{"compound": "Mn3HgTe4", "space_group": "Pm", "method": "r²SCAN+rVV10", "remark": "not the ground state", "average volume per atom [Å³/atom]": 32.5}
{"compound": "Zn2P", "space_group": "Fm-3m", "method": "PET-OMat-S (machine-learned potential)", "average volume per atom [Å³/atom]": 17.5}
{"compound": "RbLiTeF6", "space_group": "P312", "method": "HISS", "average volume per atom [Å³/atom]": 18.1}
{"compound": "TaNbC2", "space_group": "P-6m2", "method": "rMS-RPBEl", "average volume per atom [Å³/atom]": 13.1}
{"compound": "NiMoO3", "space_group": "R-3", "system": "+1% biaxial strain parallel to (0001)", "method": "r²SCAN+rVV10", "average volume per atom [Å³/atom]": 10.2}
{"compound": "ScLiO2", "space_group": "R-3m", "method": "r²SCAN", "average volume per atom [Å³/atom]": 12.6}
{"compound": "NiCu2", "space_group": "P-3m1", "method": "GGA-PBEsol", "average volume per atom [Å³/atom]": 10.9}
{"compound": "Ga3SbTe2", "space_group": "P-3m1", "method": "rMS-RPBEl", "average volume per atom [Å³/atom]": 24.6}